Simulation summary

[r2SCAN meta-GGA] CaF2 (space group Fm-3m), vacancy of F next to interstitial H, charge 0, Td symmetry (remark: the H fills the vacancy): average H–Ca bond length over 4 bonds to the defect H = 2.356 angstrom, net integrated spin magnetization = 0 μB